Calculated properties

transition state of the gas-phase ligand exchange Ni(CH2CHCH2)Cp + SiF4 → NiCpF + SiF3CH2CHCH2, singlet pathway, elementary step 2 of 2; ωB97X-D3(BJ) (remark: spin-contaminated); Ni-C bond length (bond that breaks during the reaction) 2.19 angstrom; Ni-C MBO (bond broken on reaction) 0.80; Si-F bond length (bond that breaks during the reaction) 3.33 angstrom; Si-F MBO (bond broken on reaction) 0.03; d(Ni–F) for the bond formed by the reaction 1.82 angstrom; Ni–F Mayer BO (bond made in the reaction) 0.71